Calculated properties

O₁₃Rb₂Ti₆ in C2/m, #12 / HSE06 / net moment 0.00 μB per atom
LiO₆OsRa₂ in Fm3̄m, #225 / r2SCAN / net moment 0.10 μB per atom
LaO₆SbSi in P2₁/m, #11 / r2SCAN / net moment 0.00 μB per atom
AuIO₂Sr₂ in R3̄m, #166 / r²SCAN+rVV10 / net moment 0.00 μB per atom
LaAuCdAs2 in P3m1 / r²SCAN+rVV10 / net moment 0.00 μB per atom
F₅LiNa₄ in I4/mmm, #139 / PBE / net moment 0.00 μB per atom
VZn₃ in P4/mmm, #123 / r2SCAN / net moment 0.00 μB per atom
Ge₃SiU₅ in P6₃/mcm, #193 / PBE / net moment 0.00 μB per atom
BeC₂Y in Pbam, #55 / r2SCAN / net moment 0.00 μB per atom
LiNiO₆Sr₂ in R3̄m, #166 / r²SCAN+U (remark: the magnetic order is undecided) / net moment 0.30 μB per atom
Na5CrBr8 in Cmmm / r²SCAN+rVV10 (remark: the magnetic order is undecided) / net moment 0.21 μB per atom
Al₄CsLaSi₄ in P3̄m1, #164 / r2SCAN / net moment 0.00 μB per atom